DFT results

Calculations on oxygen vacancy in amorphous In–Ga–Zn–O (In:Ga:Zn = 1:3:2) (168-atom sample no. 1, Fermi level at the conduction band minimum, against ½O2) with HISS (remark: a learned potential made the glass; not checked against measurements; corrected for the glass's own relaxation) yield a formation energy at the most stable site (charge +2) of 3.47 eV. Calculations on one triplet O2 molecule in organosilicate glass (SiCOH) with 25% of its bridges as Si-CH$_2$-Si (Si$_{32}$C$_{16}$O$_{48}$H$_{32}$ model) (at one cell's lowest site, centred 2.33 Å from the nearest atom of the undisturbed glass, closest contact O to H 2.52 Å, at rest) with r²SCAN+rVV10 (remark: the glass is a bond-switching model; the search can miss sites where the gas takes an electron or reacts) yield a harmonic wavenumber of the guest with the glass held still (highest mode) of 1640 cm-1, a harmonic wavenumber of the guest with the glass held still (2nd highest mode) of 120 cm-1, a harmonic wavenumber of the guest with the glass held still (3rd highest mode) of 90 cm-1, a harmonic wavenumber of the guest with the glass held still (4th highest mode) of 90 cm-1, a harmonic wavenumber of the guest with the glass held still (5th highest mode) of 60 cm-1 and a harmonic wavenumber of the guest with the glass held still (6th highest mode) of 40 cm-1. With r2SCAN, we obtain for an O atom (bonded to 3 In and 1 Zn; 3.20 Å from the defect) at an O vacancy holding two H (charge 0; as two H on metals; the missing O was bonded to 4 In; nearest metals In at 2.1 Å, In at 2.2 Å, In at 2.7 Å, In at 3.0 Å and In at 3.5 Å) in a-In-Zn-O (cation ratio In:Zn = 2:1) (remark: not checked against measurements; a learned potential made the glass; the structure isn't a minimum in HSE06; with the core hole its sign may differ) an initial-state O 1s binding-energy shift (relative to its element's mean in the defect-free film) of -0.52 eV and an initial-state O 1s binding-energy shift (relative to the same atom without the defect) of -0.36 eV. Calculations on gaseous IrCp(C2H4)(CO) (name: carbonyl(cyclopentadienyl)(ethylene)iridium) with binary-encounter-Bethe (BEB) theory on Hartree-Fock orbitals with an ωB97M-V threshold (remark: not checked against measurements; Hartree-Fock's electronic state may differ from DFT's) yield a peak total electron-impact ionization cross section of 23.9 Å² and an electron energy at the peak of the ionization cross section of 78 eV. With transition-state theory with Eckart tunneling on ωB97M-V//ωB97X-D3(BJ), we obtain for the protonolysis reaction ZrCl$_4$(g) + CH$_3$OH(g) → Zr(CH$_3$O)Cl$_3$(g) + HCl(g) (remark: this method missed its lab check on rates) a log10 of the rate constant in cm³ molecule⁻¹ s⁻¹ (100 °C, high-pressure limit) of -14.0, a log10 of the rate constant in cm³ molecule⁻¹ s⁻¹ (200 °C, high-pressure limit) of -14.0, a log10 of the rate constant in cm³ molecule⁻¹ s⁻¹ (300 °C, high-pressure limit) of -13.9 and a log10 of the rate constant in cm³ molecule⁻¹ s⁻¹ (400 °C, high-pressure limit) of -13.8. Calculations on polar orthorhombic (Pca21) HfO2 with La on 12.5% of the cation sites, Ge on 6.25% of the cation sites and compensating vacancies on 3.12% of the O sites (stress-free, one quasi-random Hf26La4Ge2O62 cell) with r2SCAN (remark: the polar phase is strongly distorted; the cell is held, and may deform if free) yield a mean static permittivity (at fixed strain) of 24.9, a static permittivity along the long axis a (at fixed strain) of 19.8, a static permittivity along b (at fixed strain) of 26.3 and a static permittivity along the polar axis c (at fixed strain) of 28.5. Calculations on interstitial F at the RuAl(110)/Si-terminated 3C-SiC(111) interface (one solute atom per 1.64 nm², matched at 13:20 surface cells, rotated by 16.1°, SiC strained by 0.8% and -1.3%) with r2SCAN (remark: this method missed its lab check; an idealized interface, with no sites tried inside the SiC; the host has moments that may be an artifact; includes a transfer of charge that parted faces wouldn't have) yield a Rice-Wang change in the work of separation per solute atom (negative if embrittling) (solute on the SiC fracture surface) of -3.39 eV and a change in the work of separation per area (solute on the SiC fracture surface) of -0.33 J/m². Calculations on the gas-phase dissociation OSiMe3⁺ (rearranged) → Si(O)Me2⁺ + CH3 (parent molecule: trimethylsiloxyl radical) with ωB97M-V//ωB97X-D3(BJ) (remark: not checked against measurements) yield a dissociation energy at 0 K of 4.54 eV. Calculations on the Rh/Cl/Rh sandwich with fcc (111) leads and an Cl coverage of 12.4 atoms/nm² (listed from the bottom up, close-packed rows parallel, the two leads twinned) with r2SCAN (remark: an idealized interface) yield a net Bader charge per area of the Cl of -5.0 e/nm². Calculations on the $\mathrm{V_{Al}}$-$\mathrm{C_{Al}}$ complex in α-Al$_2$O$_3$ (space group #167) (charge -2, C3 symmetry, local vibrational mode: the 2nd highest of 2, mostly of atoms other than the defect's C) with RPBE at r²SCAN's lattice (remark: its lab check passed, but had no case like this) yield a harmonic wavenumber of 1072 cm-1. Calculations on an In atom (neighbours O at 2.04, 2.06, 2.11, 2.23 and 2.29 Å; nearest metal In at 3.19 Å; 2.81 Å from the defect) at interstitial H (charge 0; as H on metal; nearest metals In at 2.1 Å, In at 2.7 Å, In at 2.8 Å, Zn at 3.0 Å and In at 3.4 Å) in underdense amorphous InGaZnO$_4$ of density 5.53 g/cm³ with r2SCAN (remark: a learned potential made the glass; this form is never the stable one in HSE06) yield a net s spin on the atom (in its PAW sphere) of -0.002 electrons, a net p spin on the atom (in its PAW sphere) of -0.001 electrons and a net d spin on the atom (in its PAW sphere) of 0.002 electrons. Calculations on Zn on Ti's site in rutile TiO2 (space group P42/mnm) (charge -2, atom: O with 2 Ti at 1.87 to 1.88 Å and 1 Zn at 2.07 Å, 2.1 Å from the defect) with PBEsol ΔSCF on r²SCAN geometries (remark: such values missed their lab check) yield a core-level O 1s binding-energy shift (relative to the perfect crystal) of -0.13 eV. Calculations on ZnO (wurtzite, P6_3mc) ((0001) film at -3% biaxial strain) with r²SCAN+rVV10 (remark: the same calculation in HSE06 missed its lab check) yield a calculated band gap of 1.17 eV. With ωB97M-V//ωB97X-D3(BJ), we obtain for the gas-phase ligand exchange NbF5 + SiH2Cl2 → NbClF4 + SiH2ClF (remark: not checked against measurements) a reaction enthalpy at 298 K of -13.1 kJ/mol, a Gibbs energy of reaction at 100 °C and 1 bar of -17.8 kJ/mol, a Gibbs energy of reaction at 200 °C and 1 bar of -19.0 kJ/mol, a Gibbs energy of reaction at 300 °C and 1 bar of -20.0 kJ/mol and a Gibbs energy of reaction at 400 °C and 1 bar of -21.1 kJ/mol. With HSE06-D3(BJ)//r²SCAN+rVV10, we obtain for the reaction O-H* + Hf(OtBu)4 → O-Hf(OtBu)3* + tBuOH (Hf(OtBu)4 = tetrakis(tert-butoxo)hafnium) at a full inhibitor layer of butylphosphonic acid (bound by BuPO3H2 + OH* → PC4H10O3* + H2O; 3.3 per nm²), less one molecule per cell, on a-HfO$_2$ with a surface OH coverage of 6.7 per nm² (1.19 nm² cell) (remark: not checked against measurements; a surface atom is drawn up, over an unknown barrier; an unconfirmed saddle; one patch of a glass that a learned potential made) a transition-state energy (relative to the separated reactants) of -0.34 eV and a shift of the transition-state energy by the inhibitor (inhibited less uninhibited surface, each at its best site) of 1.79 eV. With ωB97X-D3(BJ), we obtain for gaseous AlCl2(NEtMe) (name: dichloro(ethylmethylamido)aluminium) a zero-point energy of 3.136 eV. Calculations on the band of the bend of NH bonded to two Si (mixed with the wag of NH2 bonded to Si; the lower in wavenumber of 2 such; 9 modes per cell) on β-Si$_3$N$_4$(0001) with 6.0 NH$_2$/nm² and 6.0 NH/nm² (1.5 nm² cell) with r²SCAN+rVV10 (remark: not checked against measurements) yield an infrared intensity (per cell, field normal to the surface) of 0.7 km/mol. With ωB97M-V/SMD//B3LYP-D4, we obtain for the aqueous cleavage of the Ta-O bond of TaO(OH)2-OTaO(OH)2 (a cluster model of Ta2O5) by H3PO4 (3 further explicit waters, etchant at 1 mol/L, a path on which the metal first binds the new group) (remark: this method missed its lab check; includes the metal's uptake of water; the metal may hold too few waters; forms with a further bridge, which can be much lower, were left out) a Gibbs energy of the product complex relative to the separated reactants (25 °C) of -73.4 kJ/mol. Calculations on B2 AuMg (space group #221) with r²SCAN + Boltzmann transport (remark: this method missed its lab check) yield an electron mean free path at 295 K, as ρλ over the phonon-limited resistivity of 15.3 nm and a current-weighted electron mean free path at 295 K of 16.4 nm. With r2SCAN, we obtain for W self-diffusion along the Σ3 (110) twist grain boundary in bcc W (remark: this method missed its lab check) a formation energy of the W vacancy of 3.12 eV and a formation energy of the W self-interstitial of 8.97 eV. With DD-PBE0 on HSE06 geometries, we obtain for C on La's site in hexagonal La2O3 (space group P-3m1) (charge +3, spin 1, about C1 symmetry, nucleus: O with 5 La at 2.58 to 2.81 Å and 3 O at 2.73 to 2.92 Å, 4.26 Å from the atom with the most spin) (remark: a lower, rearranged state exists; not fully relaxed) an isotropic ¹⁷O hyperfine coupling a of -21.1 MHz, an axial ¹⁷O hyperfine coupling b (A∥ = a + 2b) of -63.4 MHz, a quadrupole coupling eQVzz/h of ¹⁷O of -15.5 MHz and a net spin on the atom (in its Voronoi cell) of 0.880 electrons. With binary-encounter-Bethe (BEB) theory on Hartree-Fock orbitals with an ωB97M-V threshold, we obtain for gaseous Ru(OH) (name: hydroxoruthenium) (remark: not checked against measurements; Hartree-Fock's electronic state may differ from DFT's) a total electron-impact ionization cross section at 8 eV of 0.0290 Å², a total electron-impact ionization cross section at 10 eV of 0.395 Å², a total electron-impact ionization cross section at 12 eV of 1.02 Å², a total electron-impact ionization cross section at 15 eV of 2.21 Å², a total electron-impact ionization cross section at 20 eV of 4.01 Å² and a total electron-impact ionization cross section at 30 eV of 6.24 Å². Calculations on C11b MoSi$_2$ with S substituted on Si sites at the (114)[1-10] symmetric tilt grain boundary (substituting for Si 3.5 Å from the boundary plane, one solute atom per 0.81 nm²) with r2SCAN (remark: not checked against measurements) yield a segregation energy from a substitutional site in bulk MoSi2 (negative if bound) of -0.50 eV. Calculations on the reaction Si-O + H2O → Si-OH + H-O of one molecule with one Si-O bond in glassy phosphosilicate network of composition Si$_{32}$P$_4$O$_{74}$ with 0.125 P atoms per Si (at one 1.65 Å bond picked for a low product, with the attacked Si bonded to 4 O, and the leaving O to 1 P and 1 Si at an angle of 130° to the bond) with PBE0-D3(BJ) on r²SCAN+rVV10 geometries (remark: barely checked against measurements; the glass is a bond-switching model; probably about 0.2 eV too low, to judge by coupled cluster on molecules) yield a transition-state energy (relative to the free gas and the empty glass) of 0.67 eV and an activation barrier (from the molecule's lowest state beside the bond) of 1.06 eV. Calculations on F interstitial in an amorphous In-Zn mixed oxide (In:Zn = 5:1 by moles of metal) (at a site where it rests at charge -1 as a fluoride ion, with F bonded to In at 2.14 Å, In at 2.21 Å, Fermi level at the conduction band minimum, against ½F2) with DD-PBE0 (remark: a learned potential made the glass; not checked against measurements; one site in one model) yield a formation energy (charge -1) of -3.11 eV. With transition-state theory on rev-vdW-DF2//r²SCAN+rVV10, we obtain for the reaction [C4H10O3P]H* + MoO2Cl2 → [C4H10O3P]MoO2Cl* + HCl at a full inhibitor layer of butylphosphonic acid (bound by BuPO3H2 + OH* → PC4H10O3* + H2O; 4.5 per nm²) on hydroxylated monoclinic ZrO$_2$(-111) with 4.5 bridging OH nm⁻² (1.33 nm² cell, gas at 10 Pa) (remark: not checked against measurements; a chelated product may be lower; an unconfirmed saddle; the reference layer relaxed to a lower form; the separated products may be too high; with estimated vibrations) a log10 of the net rate per site in s⁻¹, ignoring competing reactions (250 °C) of -4.9, a log10 of the net rate per site in s⁻¹, ignoring competing reactions (400 °C) of -3.9 and a log10 of the net rate per site in s⁻¹, ignoring competing reactions (550 °C) of -3.2. With LAK + Boltzmann transport with a constant mean free path, we obtain for YZnGe (space group P63/mmc) (r2SCAN structure) (remark: not checked against measurements) a transverse orbital magnetoresistance Δρ/ρ (averaged over three axes, with field times mean free path at 100 T nm) of 1.5 %, a transverse orbital magnetoresistance Δρ/ρ (averaged over three axes, with field times mean free path at 1000 T nm) of 44 %, a longitudinal orbital magnetoresistance Δρ/ρ (averaged over three axes, with field times mean free path at 100 T nm) of 0.23 % and a longitudinal orbital magnetoresistance Δρ/ρ (averaged over three axes, with field times mean free path at 1000 T nm) of 3.7 %. With PBEsol ΔSCF on r²SCAN+rVV10 geometries, we obtain for a Cl atom (in Cl3Hf; bonded to Hf, and to Cu of the surface; one of 2 alike) of the adsorbed product of the step HfCl4 → HfCl3* + Cl* on bare Cu2O(111) (coverage 0.81 per nm²) (remark: not checked against measurements; another termination may be more stable; the surface is metastable, as it has a lower form; the product may have lower forms; less sure, as electrons probably drifted into a level that the hole pulls down) a core-level Cl 2p3/2 binding-energy shift (relative to Cl bonded to Hf in gaseous HfCl4) of -1.94 eV. Calculations on one N2 molecule on free-standing monolayer 1H-MoS2 with one Mo vacancy (in its physisorption well) with r²SCAN+rVV10 yield a distance of its centre of mass from the sheet's mid-plane of 4.83 Å, a lateral distance of its centre of mass from the defect's centre of 0.18 Å, an acute angle between the molecule's axis and the sheet's normal of 84 degrees, a Bader charge of the molecule of -0.01 e, a shortest distance from the molecule's N to the sheet's S of 3.60 Å and a N-N bond length in the molecule of 1.099 Å. With r2SCAN, we obtain for monoclinic AlAu (space group #11) a lattice constant a of 6.3251 Å, a lattice constant b of 3.4262 Å and a lattice constant c of 6.3448 Å. With LAK on r²SCAN geometries, we obtain for a Ga atom (bonded to 4 O; 3.54 Å from the defect) at an O vacancy (charge 0; the missing O was bonded to 3 In and 1 Ga; nearest metals In at 1.9 Å, In at 2.2 Å, In at 2.5 Å, Ga at 3.1 Å and Ga at 3.5 Å) in a-In-Ga-O (cation ratio In:Ga = 3:1) (remark: such values missed their lab check; a learned potential made the glass; it may ionize in a larger cell; includes a lasting rearrangement of the glass) a quadrupole coupling C_Q of ⁷¹Ga of 17.3 MHz. Calculations on Sc-doped wurtzite AlN with Sc on 33.3% of cation sites ((0001) film at -2% biaxial strain, one quasi-random Al32Sc16N48 cell, lowest unconstrained path found for polarization reversal in 48 formula units) with HSE06 on r²SCAN+rVV10 geometries (remark: not checked against measurements) yield a switching barrier of 63.3 meV per formula unit.